compound, space group, functional, result
Ba₂NiCuN, "P4/mmm, no. 123", r2SCAN, real part ε_1 of the complex permittivity for 633 nm light 0.69; imaginary relative permittivity (2nk) at 633 nm 9.2
La₃Cu₂Zn₇, "R3̄m, no. 166", r2SCAN, interband imaginary permittivity ε″ at 0.5 eV 121; interband imaginary permittivity ε″ at 0.75 eV 81; interband imaginary permittivity ε″ at 1 eV 49; interband imaginary permittivity ε″ at 1.25 eV 37; interband imaginary permittivity ε″ at 1.5 eV 27; interband imaginary permittivity ε″ at 2 eV 21